Calculations on a vacant Zn site paired with Sn at the Zn position in zincite (ZnO) (charge +1, spin 1/2, about C1 symmetry, nucleus: Zn with 4 O at 1.97 to 1.98 Å, 3.55 Å from the atom with the most spin) with r2SCAN on HSE06 geometries yield a zinc-67 nuclear quadrupole coupling constant (NQCC) of -1.06 MHz and a Voronoi spin population of the atom of 0.002 electrons.

With HSE06, we obtain for a vacant In site paired with Sn at the In position in ZnGaInO4 [P2/m] (Ga and Zn ordered in rows, charge -1, spin 1/2, on the In site with 6 O at a mean 2.19 Å and the In site with 6 O at a mean 2.19 Å, about C1 symmetry, nucleus: Zn with 5 O at 1.97 to 2.20 Å, 2.02 Å from the atom with the most spin) a zinc-67 nuclear quadrupole coupling constant (NQCC) of -7.90 MHz, an EFG asymmetry parameter η of 0.49, a Voronoi spin population of the atom of 0.006 electrons, a net s-electron spin within the atom's projector augmented-wave sphere of -0.004 electrons, a p-projected spin magnetization within the atom's PAW sphere of -0.004 electrons and a d-projected spin magnetization within the atom's PAW sphere of 0.014 electrons.